Computed values

Q: What does DFT (r2SCAN) give for Tb5Zr3Ni16As12 (space group No. 189)?
A: The formation energy from the elements is -0.90 eV/atom.

Task: estimate the DFT (r2SCAN) result for MnNi9Ge2 (space group No. 123).
Answer: absorption cross section per unit volume of a small sphere in water from 400 to 700 nm 15 μm²/μm³ and absorption cross section per unit volume of a small sphere in water from 700 to 1350 nm 3.4 μm²/μm³

Task: estimate the DFT (r2SCAN) result for Mn3Co8Si5 (space group No. 221).
Answer: elastic tensor component C11 356 GPa, elastic tensor component C12 179 GPa and elastic tensor component C44 163 GPa

Task: estimate the DFT (r2SCAN) result for Zr4InC2Bi (space group P-6m2).
Answer: intraband plasma frequency 4.11 eV, rms Fermi velocity ⟨v_F²⟩^(1/2) 6.61 ×10⁵ m/s, bulk resistivity × electron mean free path 19.5 ×10⁻¹⁶ Ω m², lowest free-carrier plasma energy 1.72 eV, maximum plasma frequency 4.89 eV and ρ × λ (best axis) 14.0 ×10⁻¹⁶ Ω m²